Calculated properties

| Compound | Space group | System | Method | Volume [Å³/atom] |
|---|---|---|---|---|
| MgSnSb2 | P-42c | - | r2SCAN+rVV10 | 34.3 |
| InIrS3 | C2/m | no spin | r2SCAN+rVV10 | 19.8 |
| YNiCoO4 | P2_1/m | - | r2SCAN+U | 10.9 |
| ScZr3N5 | Cm | - | r2SCAN meta-GGA | 13.1 |
| MoOF2 | C2 | - | r2SCAN+U | 16.2 |
| HfTiSbSe6 | P2_1/m | - | r2SCAN+rVV10 | 25.8 |
| CoPb | P4/nmm | - | r2SCAN meta-GGA | 20.8 |
| Y2FeS4 | P-1 | - | r2SCAN+rVV10 | 20.4 |